Calculated properties

Calculations on TiPdGe (P-62m) with AM05 yield a DOS within ~0.2 eV of EF of 0.559 states/eV per atom. Calculations on Ga2In2PAs3 (P3m1, no. 156) with DFT-r2SCAN (remark: without LO-TO splitting) yield a top zone-centre optical mode of 330 1/cm. Calculations on Au4Rb4Se3S (Imm2, no. 44) with DFT-HSE06 yield a calculated electronic band gap of 2.73 eV. With PET-OMAD-S (machine-learned potential), we obtain for Ag2ZnSnS4 (I-42m) (+0.5% biaxial strain in the (001) plane) a total energy per atom referenced to zero strain of 0.208 meV/atom and a mean in-plane stress (negative in compression) of 0.287 GPa. With optPBE-vdW, we obtain for Al2Pd (I4/mmm, no. 139) a lowest zone-center optical phonon frequency (negative if imaginary) of 156.6 1/cm. Calculations on Li2SOH2 (Pmn21, no. 31) with DFT-HSE06 yield an E_form of -1.19 eV per atom. Calculations on AlIn4N5 (Imm2, no. 44) (uniaxial strain ∥ [010]: -1.2%) with DFT-HSE06 yield a volume per atom of 14.2 Å^3/atom. With DFT-r2SCAN, we obtain for AuCo4Lu (F-43m, no. 216) a volume per atom of 13.8 Å^3/atom. With PET-OMat-S (machine-learned potential), we obtain for NiVTi2 (P4/mmm, no. 123) a C44 of 57.87 GPa and a Voigt-Reuss-Hill Poisson ratio ν_VRH of 0.401. Calculations on ZrSrP2O8 (P-3m1, no. 164) with DFT-HSE06 yield a calculated min. direct gap of 5.617 eV. Calculations on ZnTa2C (R-3m, no. 166) with r²SCAN+D3(BJ) yield a volume per atom of 14.0 Å^3/atom. Calculations on In2Ti6N (Fm-3m, no. 225) with DFT-PBEsol yield an E_form of -0.61 eV per atom. With PBEsol+SOC, we obtain for ZnInYLa (F-43m, no. 216) a calculated electronic band gap of 0.00 eV. With PET-OMat-S (machine-learned potential), we obtain for HfSc2N (Immm, no. 71) a volume per atom of 18.0 Å^3/atom. With M06-SX, we obtain for Si7C (P-4m2, no. 115) (biaxially strained by +1% in the (001) plane) (remark: doubtful) a calculated electronic band gap of 0.27 eV. Calculations on AuCa2 (Cmce, no. 64) (uniaxial strain ∥ [100]: +1%) with PET-OMat-S (machine-learned potential) (remark: without LO-TO splitting) yield a top zone-centre optical mode of 171 1/cm. Calculations on Sn2NiRuNb2 (I-42d, no. 122) with MACE-MPA-0 (machine-learned potential) (remark: without LO-TO splitting) yield a top zone-centre optical mode of 238 1/cm. Calculations on SrCa2SnO (P4/mmm) with vdW-DF2 yield a volume per atom of 25.4 Å^3/atom. With DFT-r2SCAN, we obtain for ZnGePAs (R3m, no. 160) (P = 1 GPa) a lowest zone-center optical phonon frequency (negative if imaginary) of 69.20 1/cm. With DFT-PBEsol, we obtain for PbIr (P63/mmc, no. 194) a DOS within ~0.4 eV of EF of 0.617 states/eV per atom and a highest zone-center phonon frequency of the computed cell of 164.7 1/cm. With DFT-r2SCAN, we obtain for Ta2TiZrSi2 (P4mm, no. 99) an a of 3.786 angstrom, a c lattice constant of 7.275 angstrom, a density ρ of 8.872 g cm⁻³ and a mean distance to the closest neighbouring atom of 2.699 angstrom. Calculations on WSi (P4/nmm, no. 129) (uniaxial strain ∥ [100]: +2%) with DFT-PBEsol yield a volume per atom of 14.0 Å^3/atom. With TPSS, we obtain for Al3PAs2 (I-4m2, no. 119) (biaxially strained by +1% in the (001) plane) a volume per atom of 22.6 Å^3/atom. With DFT-PBEsol, we obtain for AlCuZnHf (F-43m, no. 216) a lowest zone-center optical phonon frequency (negative if imaginary) of 137.5 1/cm, an electron-phonon coupling strength λ of 0.349 and an electron mean free path at room temperature of 9.122 nm.